First-principles data

| crystal | method | remark | result |
|---|---|---|---|
| PbSn₀.₅Ti₀.₅O₃/K₀.₅Na₀.₅SbO₃ heterostructure, pseudomorphic on K₀.₅Na₀.₅SbO₃(001) | a dielectric-dependent hybrid + spin-orbit coupling | - | valence-band edge of PbSn₀.₅Ti₀.₅O₃ above that of K₀.₅Na₀.₅SbO₃ 1.54 eV; calculated energy gap of PbSn₀.₅Ti₀.₅O₃ 3.05 eV; calculated energy gap of K₀.₅Na₀.₅SbO₃ 2.58 eV |
| ZnCdSe (Zn content 56.25%)/InP heterostructure, pseudomorphic on InP(110) | HSE06 + spin-orbit coupling | - | valence-band edge of Zn₀.₅₆₂₅Cd₀.₄₃₇₅Se above that of InP -0.409 eV; calculated energy gap of Zn₀.₅₆₂₅Cd₀.₄₃₇₅Se 1.76 eV; calculated energy gap of InP 1.38 eV |
| CaZrO3/Sr0.5Ca0.5Hf0.25Ti0.75O3 on CaZrO3(001) | a dielectric-dependent hybrid + spin-orbit coupling | - | valence-band edge of CaZrO₃ above that of Sr₀.₅Ca₀.₅Hf₀.₂₅Ti₀.₇₅O₃ -0.426 eV; calculated energy gap of CaZrO₃ 6.16 eV; calculated energy gap of Sr₀.₅Ca₀.₅Hf₀.₂₅Ti₀.₇₅O₃ 3.84 eV |
| ZnO/Mg₀.₂₅Cd₀.₂₅Zn₀.₅O heterostructure, pseudomorphic on ZnO(0001) | HSE06 + spin-orbit coupling | this method failed a lab check: barrier for holes | valence-band edge of ZnO above that of Mg₀.₂₅Cd₀.₂₅Zn₀.₅O 0.173 eV |
| GaSb/In₀.₀₆₂₅Al₀.₄₃₇₅Ga₀.₅As₀.₅Sb₀.₅ heterostructure, pseudomorphic on In₀.₀₆₂₅Al₀.₄₃₇₅Ga₀.₅As₀.₅Sb₀.₅(001) | HSE06 + spin-orbit coupling | - | valence-band edge of GaSb above that of In₀.₀₆₂₅Al₀.₄₃₇₅Ga₀.₅As₀.₅Sb₀.₅ 0.649 eV; calculated energy gap of GaSb 0.682 eV |
| β-Al₀.₇₅In₀.₂₅GaO₃/β-(Al₀.₂₅Ga₀.₇₅)₂O₃ heterostructure, pseudomorphic on β-Ga₂O₃(2̄01) | a dielectric-dependent hybrid + spin-orbit coupling | this method failed a lab check: barrier for holes | valence-band edge of β-Al0.75In0.25GaO3 above that of β-(Al0.25Ga0.75)2O3 0.0747 eV |
| β-(Al₀.₃₇₅Ga₀.₆₂₅)₂O₃/β-(In₀.₁₂₅Ga₀.₈₇₅)₂O₃ heterostructure, pseudomorphic on β-Ga₂O₃(001) | a dielectric-dependent hybrid + spin-orbit coupling | this method failed a lab check: barrier for holes | valence-band edge of β-(Al0.375Ga0.625)2O3 above that of β-(In0.125Ga0.875)2O3 -0.0362 eV |
| K₀.₅Na₀.₅SbO₃/KNbO₃ heterostructure, pseudomorphic on SrTiO₃(001) | a dielectric-dependent hybrid + spin-orbit coupling | - | valence-band edge of K₀.₅Na₀.₅SbO₃ above that of KNbO₃ -0.554 eV; calculated energy gap of K₀.₅Na₀.₅SbO₃ 2.54 eV; calculated energy gap of KNbO₃ 2.98 eV |
| Ge/In0.3125Al0.6875P on Ge(110) | HSE06 + spin-orbit coupling | - | valence-band edge of Ge above that of In₀.₃₁₂₅Al₀.₆₈₇₅P 1.43 eV; calculated energy gap of Ge 0.716 eV; calculated energy gap of In₀.₃₁₂₅Al₀.₆₈₇₅P 2.17 eV |
| InP/CdSTe (Te content 12.5%) heterostructure, pseudomorphic on InP(110) | HSE06 + spin-orbit coupling | - | valence-band edge of InP above that of CdS₀.₈₇₅Te₀.₁₂₅ 0.432 eV; calculated energy gap of InP 1.38 eV; calculated energy gap of CdS₀.₈₇₅Te₀.₁₂₅ 1.64 eV |
| AlN/In₀.₀₆₂₅Al₀.₈₁₂₅Ga₀.₁₂₅N heterostructure, pseudomorphic on AlN(0001) | HSE06 + spin-orbit coupling | this method failed a lab check: barrier for holes | valence-band edge of AlN above that of In₀.₀₆₂₅Al₀.₈₁₂₅Ga₀.₁₂₅N -0.238 eV |
| BaZrO₃/PbSnO₃ heterostructure, pseudomorphic on Ba₀.₅Pb₀.₅HfO₃(001) | a dielectric-dependent hybrid + spin-orbit coupling | - | valence-band edge of BaZrO₃ above that of PbSnO₃ -0.747 eV; calculated energy gap of BaZrO₃ 5.25 eV; calculated energy gap of PbSnO₃ 2.95 eV |